Calculated properties

* the gas-phase ligand exchange RhCp(CO)2 + AlH3 → RhH(CO)2 + AlH2Cp: ωB97X-D3(BJ) d(Rh-C) for the reacting bond of reactant 1 2.23 Å, Rh-C Mayer BO (reacting bond, reactant 1) 1.68, Hirshfeld partial charge on the Rh atom of the first reactant 0.21 e, d(Al–H) of the reacting bond in the second reactant 1.59 Å, Mayer bond order in reactant 2 of the Al–H bond involved in the reaction 0.95, Hirshfeld atomic charge q(Al) in the second reactant 0.49 e
* wurtzite Al0.75Sc0.25N with Mg on 8.33% of the cation sites and Si on 8.33% of the cation sites, stress-free, one quasi-random Al28Sc12Si4Mg4N48 cell, single domain: r2SCAN+rVV10 (remark: this method missed its lab check) piezoelectric coefficient d33 15.6 pm/V, piezoelectric coefficient d31 -5.7 pm/V, piezoelectric coefficient d15 -2.8 pm/V, d33,f (clamped film, along c) 9.53 pm/V
* gaseous SnCl4(NCMe), name: (acetonitrile)tetrachlorotin: ωB97X-D3(BJ) shortest central atom–ligand distance d(Sn–Cl) 2.291 Å, max. central atom-ligand distance d(Sn-Cl) 2.312 Å, Sn–N interatomic distance 2.547 Å, smallest Cl–Sn–Cl bond angle 100 deg, widest angle at tin between two Sn–Cl bonds 117 deg, min ∠Cl-Sn-N 79 deg
* InGaZnO4 in the amorphous state, O atom (bonded to 1 In, 1 Ga and 2 Zn; 2.63 Å from the defect) at an O vacancy holding one H (charge -1; as H on metal; the missing O was bonded to 3 In and 1 Zn; nearest metals Zn at 1.5 Å, Zn at 1.7 Å, Zn at 1.8 Å, Zn at 2.4 Å and Zn at 3.2 Å): HSE06 on r2SCAN geometries (remark: such values missed their lab check; a learned potential made the glass; metals trap two of the electrons, and in HSE06 such forms are almost never as stable as charge +1; includes a lasting rearrangement of the glass) ¹⁷O NMR quadrupolar coupling parameter C_Q -3.90 MHz
* Mg-Ta co-doped wurtzite GaN with 4.17% Mg and 2.08% Ta on the cation sites, stress-free, one quasi-random Ga45Mg2TaN48 cell, single domain: HSE06 (remark: not checked against measurements) elastic stiffness C11 352 GPa, elastic stiffness C12 132 GPa, elastic stiffness C13 98 GPa, elastic stiffness C33 375 GPa, elastic stiffness C44 96 GPa
* Cu (Fm-3m), adsorbed atomic S on the (111) surface, unreconstructed, with the B step (close-packed, with a triangular microfacet), on the vicinal (332) surface with terraces 11.7 Å wide, one S per 7.6 Å of step, with S in the terrace's middle, in an fcc hollow, bonded to 3 Cu of the terrace: GGA-PBEsol (remark: converged only to about 0.04 eV) change in work function (Φ − Φ_clean) 0.21 eV
* clean anatase TiO2(101) with adsorbed SOCl2, coverage 0.86 per nm², intact: r2SCAN+rVV10 adsorbate net charge from Bader analysis -0.01 e, adsorption-induced vacuum level shift -0.18 eV
* β-trisilicon tetranitride (P6_3/m, no. 176), Ge_Si-H_i, charge 0, spin 1/2, about Cs symmetry, nucleus: Ge with 3 N at 1.85 to 1.88 Å, part of the defect and with the most spin: PBEsol on HSE06 geometries (remark: this charge is never the stable one; the isotropic part lacks core polarization) isotropic component of the germanium-73 hyperfine tensor -527 MHz, ⁷³Ge dipolar hyperfine constant T (A∥ = a_iso + 2T) -18.4 MHz
* neutral H atom interacting with a neutral La atom in vacuum, lowest electronic state found, head-on collision, by centre-of-mass energy: scalar-relativistic CCSD(T) (remark: not checked against measurements) distance of closest approach r0 at E = 1 eV 1.340 Å, distance of closest approach r0 at E = 3 eV 1.242 Å, distance of closest approach r0 at E = 10 eV 1.049 Å, distance of closest approach r0 at E = 30 eV 0.827 Å, distance of closest approach r0 at E = 100 eV 0.576 Å, distance of closest approach r0 at E = 300 eV 0.3733 Å
* the first intermediate in the aqueous cleavage of the Si-O bond of Si(OH)3-OSi(OH)3 (a cluster model of SiO2) by water (helped by H2SO4), 3 further explicit waters, etchant at 1 mol/L, its parts already together, associative path; at this point: adduct: ωB97M-V/SMD//B3LYP-D4 Si-O Wiberg bond order (bond to the leaving group) 0.66, q_IAO(central Si) 1.89 e, IAO atomic charge on the departing O atom -1.02 e
* Si0.5Ge0.5(100)-(2×1), with one H on each dimer atom, etch step (*Ge)2Ge(OH)2 + H2O(g) → (*Ge)Ge(OH)3 + *GeH (H2O breaking the Ge-Ge back bond; once the site has reacted with 1 H2O), 1.22 nm² cell: rev-vdW-DF2//r2SCAN+rVV10 (remark: not checked against measurements; one random arrangement of the alloy) binding energy of the reactant on the surface before reaction (negative if bound) -0.47 eV, E(product) − E(separated reactants) 0.25 eV
* elemental silicon, Al_Si-Co_i, charge 0, spin 1, about C3v symmetry, nucleus: Si with 3 Si at 2.35 Å, 1 Al at 2.47 Å and 1 Co at 2.70 Å, 2.7 Å from the atom with the most spin, mean of 3 alike: HSE06 (remark: the isotropic part lacks core polarization) ²⁹Si isotropic hyperfine coupling constant -15.1 MHz, ²⁹Si anisotropic HFCC A_aniso (A∥ = A_iso + 2A_aniso) -0.69 MHz
* amorphous indium-zinc oxide (1:1 In:Zn), Zn atom (bonded to 4 O; 2.25 Å from the defect) at interstitial H (charge +1; as a hydroxyl; nearest metals Zn at 2.2 Å, Zn at 2.3 Å, In at 2.4 Å, Zn at 2.8 Å and In at 2.9 Å): HSE06 on r2SCAN geometries (remark: such values missed their lab check; a learned potential made the glass) C_Q(⁶⁷Zn) 18.3 MHz
* InP (space group F-43m) doped with Te to 1.2×10²¹ cm⁻³ (6.25% substitution of P), periodic array of neutral dopants, at the undoped r2SCAN+rVV10 lattice, no spin-orbit coupling: HSE06 on r2SCAN geometries (remark: not checked against measurements) number of free electrons per dopant atom 1, calculated bandgap of the undoped material 1.389 eV
* hydroxylated α-Al2O3(0001) with 15.3 bridging OH/nm², reaction O-H* + O-SiH3* → (O)2SiH2* + H2 (later ligand exchange; following O-H* + SiH3(NiPr2) → O-SiH3* + HNiPr2; the grafted Si is bonded to one O of the surface), 1.37 nm² cell: r2SCAN+rVV10 (remark: not checked against measurements) ΔE to the non-interacting products (reaction energy) -0.26 eV, reaction energy to the adsorbed products, before desorption -0.33 eV, energy of desorption of the gaseous product 0.08 eV
* amorphous indium-zinc oxide (5:1 In:Zn), O atom (bonded to 3 In and 1 Zn; to 4 In and 1 Zn without the defect; 3.32 Å from the defect) at an O vacancy (charge 0; the missing O was bonded to 4 In; nearest metals In at 1.8 Å, In at 2.0 Å, In at 2.8 Å, In at 2.8 Å and In at 3.7 Å): HSE06 on r2SCAN geometries (remark: such values missed their lab check; a learned potential made the glass; the structure isn't a minimum in HSE06; it may ionize in a larger cell; includes a lasting rearrangement of the glass) ¹⁷O NMR quadrupolar coupling parameter C_Q -1.97 MHz